First-principles data

- Si vacancy near the heterointerface of Si0.5Ge0.5 coherently grown on Si(001), at a depth of 0.7 Å in the Si0.5Ge0.5 from interface 1, with 2 Ge + 2 Si as nearest neighbors: HISS (remark: one site in one model; shallow levels aren't counted) energetically favoured charge state with EF at the top of the Si0.5Ge0.5 valence band 0.00 e, equilibrium charge state with EF at the conduction band edge of Si0.5Ge0.5 -2 e